DFT results

1. hydroxylated monoclinic HfO2(-111), with 2.3 terminal OH and 2.3 bridging OH per nm², bis(ethylcyclopentadienyl)ruthenium adsorbed on a full inhibitor layer of aniline (bound by aniline + OH* → C6H6N* + H2O; 4.6 per nm²), less one molecule per cell,, 1.31 nm² cell: transition-state theory on HSE06-D3(BJ)//r2SCAN+rVV10 (remark: not checked against measurements; with estimated vibrations) Arrhenius activation energy of molecular desorption at 250 °C 0.73 eV, lg(k_des/s⁻¹), molecular desorption, T = 150 °C 9.6, lg(k_des/s⁻¹), molecular desorption, T = 250 °C 11.2, lg(k_des/s⁻¹), molecular desorption, T = 350 °C 12.3
2. bare W(110) slab, isopropoxodimethylaluminium adsorbed on a full inhibitor layer of butanethiol (bound by BuSH → C4H9S* + ½ H2; 6.1 per nm²), less one molecule per cell,, in-plane cell area 1.48 nm²: optB88-vdW//r2SCAN+rVV10 (remark: not checked against measurements; the reference layer relaxed to a lower form) E_ads of the molecule (negative = bound) -0.75 eV